Q: What does r2SCAN+rVV10 give for Sb₂Te₂S in R-3m?
A: The rms vibrational amplitude of antimony along a single axis at T = 0 K is 0.044 angstrom, the rms vibrational amplitude of tellurium along a single axis at T = 0 K is 0.041 angstrom and the rms vibrational amplitude of sulfur along a single axis at T = 0 K is 0.064 angstrom.

Q: What does DFT-r2SCAN give for Th6Mn23-type Co₂₃Hf₆?
A: The rms vibrational amplitude of hafnium along a single axis at T = 0 K is 0.031 angstrom and the rms vibrational amplitude of cobalt along a single axis at T = 0 K is 0.039 angstrom.

Q: What does r2SCAN+rVV10 give for BeBr2 in Ibam?
A: The rms vibrational amplitude of beryllium along a single axis at T = 0 K is 0.074 angstrom and the rms vibrational amplitude of bromine along a single axis at T = 0 K is 0.054 angstrom.

Task: estimate the DFT-r2SCAN result for AgMgY in P-62m.
Answer: rms vibrational amplitude of yttrium along a single axis at T = 0 K 0.045 angstrom, rms vibrational amplitude of magnesium along a single axis at T = 0 K 0.061 angstrom and rms vibrational amplitude of silver along a single axis at T = 0 K 0.044 angstrom